First-principles data

Formula, Symmetry, Case, Method, Lowest optical phonon at the zone centre (negative if imaginary) [cm⁻¹]
Hf3ZrO8, P1, -, SevenNet-l3i5 (machine-learned potential), 107.0
KScZr2O6, Pmm2, -, MACE-MPA-0 (machine-learned potential), -166.2
NaBr2F, P4/mmm, -, GGA-PBEsol, 54.05
HfMoZr2S8, C2/m, -, MACE-MPA-0 (machine-learned potential), 12.87
cubic potassium cadmium fluoride, -, -, SevenNet-0 (machine-learned potential), -33.62
BiAsO4 (bismuth arsenate), I-4, -, MACE-MPA-0 (machine-learned potential), 42.84
Pb2SSe, R-3m, +1.5% biaxial strain in the (0001) plane, PET-MAD-S 1.6 (machine-learned potential), 40.70
In2Ga2N3Sb, Amm2, -, PET-OMAD-S (machine-learned potential), 58.01